{"compound": "non-crystalline InGaZnO4 formed by cooling at 270 kelvin per picosecond", "system": "O atom (of a hydroxyl; neighbours Zn at 2.05 Å (which has 4 O), Ga at 2.06 Å (5 O), In at 2.59 Å (6 O); H at 0.976 Å; 0.98 Å from the defect) at interstitial H (charge +1; as a hydroxyl; nearest metals Ga at 2.4 Å, Zn at 2.5 Å, Zn at 2.6 Å, In at 2.9 Å and Zn at 2.9 Å)", "method": "LAK with a full core hole on r2SCAN geometries", "remark": "such values missed their lab check; a learned potential made the glass; includes a lasting rearrangement of the glass", "shift of the onset of the O K-edge absorption (relative to the same atom without the defect) [eV]": 1.68, "shift of the centroid of the O K-edge absorption (relative to the same atom without the defect) [eV]": 0.95}